Simulation summary

[r²SCAN] monoclinic gadolinium disilicate in P2_1/c: m_h* (20° from a) = 3.1 m_e, hole mass 20° off the ab-plane normal = 7.9 m_e, hole mass along the b-axis = 11 m_e
[r²SCAN] CsRbTl2F4 in P2/m: hole mass along the b-axis = 2.1 m_e, hole effective mass along a direction 2° from [10−1] = 3.2 m_e, hole effective mass along a direction 2° from [101] = 9.0 m_e
[r²SCAN] orthorhombic Ba3MgSn2 in Ibam: c-axis hole effective mass = 0.54 m_e, hole effective mass along [100] = 0.81 m_e, hole mass along the b-axis = 1.8 m_e
[r²SCAN] LaAg(CO3)2 in C2/c: hole effective mass along a direction 9° from [101] = 6.9 m_e, hole effective mass along a direction 10° from [10−1] = 21 m_e, hole mass along the b-axis = 36 m_e